Simulation summary

Formula  Space group  Case  Functional  Remark  Result
iodine(I) chloride (ICl)  Cm  Br dopant on a Cl site (2-fold site), 1 out of 16  SCAN+rVV10  doubtful: it includes the strain energy of another functional's geometry  energy of substitution 0.1 eV
La3Rh9P2  P-3m1  neutral Rh-on-P antisite defect, supercell of 28 atoms  HSE06 hybrid DFT  -  electronic density of states near the Fermi level (within about 0.4 eV) 0.639 states/eV per atom
FeSb2O6  P42/mnm  (1 0 0) facet, 9.4 Å thick  DFT (PBEsol)  -  net magnetization 0.5 μB per atom
Ga8PAs7  I-42m  Sn dopant on a Ga site (next to 3 As and 1 P), 1 out of 16  HSE06 hybrid DFT  -  calculated largest energy gap near the Fermi level 1.099 eV; calculated electronic gap between occupied and empty levels 0.000 eV
HfIrIn  P-62m  (10-10) facet, 15.5 Å thick  PET-MAD-S 1.6 (machine-learned potential)  -  surface energy 2.0 J m⁻²
Ag2Al  P21/m  (0 1 0) facet, 10.4 Å thick  DFT (PBEsol)  -  surface energy 1.2 J m⁻²
La2Ti2SiO9  C2/m  In dopant on a Ti site (site 1 of 2), 1 out of 4  AM05  doubtful  calculated largest energy gap near the Fermi level 3.151 eV
Hf3Nb2Mo3C4  P3m1  Ta dopant on a Nb site (next to 3 Hf, 3 Mo and 6 Nb), 25% Ta substitution  r2SCAN meta-GGA  -  a-axis lattice constant 3.129 angstrom; length of lattice vector c 19.96 angstrom; average distance from the dopant site to its 12 nearest neighbors 3.089 angstrom; atomic volume change ΔΩ/Ω0 -0.150 %
normal spinel manganese gallium oxide  -  -  BEEF-vdW  not the ground state  mean atomic volume 11 A^3/atom
Mn2Zr2CGe2  I4/mmm  (1 0 0) facet, 3.8 Å thick  HSE06 hybrid DFT  doubtful: it includes the strain energy of another functional's geometry  surface energy 1.6 J m⁻²
Co4Ga3Ge  P4/mmm  -  HSE06 hybrid DFT  doubtful: it includes the strain energy of another functional's geometry  E_form -0.1 eV atom⁻¹
Ga8N3P3Sb2  Pm  neutral Li interstitial, 32-atom cell  r2SCAN meta-GGA  -  maximum host-atom displacement 0.638 angstrom
W2SiGe3  Amm2  -  PET-OMAD-S (machine-learned potential)  -  E_form 0.1 eV atom⁻¹
titanium (Ti)  R-3m  -  r2SCAN meta-GGA  -  electronic density of states near the Fermi level (within about 0.2 eV) 1.086 states/eV per atom; Fermi-surface average of vF 2.964 10⁵ m/s
Sc5Co2  C2/c  (0 0 1) facet, 15.8 Å thick  DFT (PBEsol)  -  surface energy 1.5 J m⁻²
SnPt4S7Se3  P3m1  Bi substituting for Pt (site 3 of 4), 1 in 12  DFT-LDA  doubtful: it includes the strain energy of another functional's geometry  energy of substitution 1.4 eV
BaNiGa2  R-3m  (10-10) facet, 7.2 Å thick  DFT (PBEsol)  -  calculated energy band gap 0.0 eV
Co2Ag3Al3  Cm  (0 1 0) facet, 4.3 Å thick  PET-OMat-S (machine-learned potential)  -  surface energy 1.3 J m⁻²
LaPdGa2Si  Imm2  -  WC  -  electronic density of states near the Fermi level (within about 0.2 eV) 0.264 states/eV per atom
Ba2CuP2O8  -  thin (001)-oriented layer, approx. thickness 13 Å, S instead of the outermost O  HISS  -  calculated energy band gap 2.0 eV
Ta8VN9  R3m  far configuration  SevenNet-0 (machine-learned potential)  doubtful: the cell, or its vacuum, may be too small for this result  pair interaction energy (negative = attractive) 0.065 eV
ZrTi2AgN  P4/mmm  neutral Ti-on-Ag antisite defect, 30-atom supercell, elemental reference states  DFT (PBEsol)  -  defect formation energy 0.4 eV
SnSiGe2  Pmc21  Sb dopant on a Sn site (site 1 of 2), 1 out of 8  r2SCAN meta-GGA  -  a-axis lattice constant 4.136 angstrom; b-axis length 8.319 angstrom; length of lattice vector c 11.61 angstrom; average distance from the dopant site to its 4 nearest neighbors 2.686 angstrom; atomic volume change ΔΩ/Ω0 0.666 %
PdNi4  C2/m  (100) surface, 7.2 Å film  DFT-LDA  -  net magnetization 0.6 μB per atom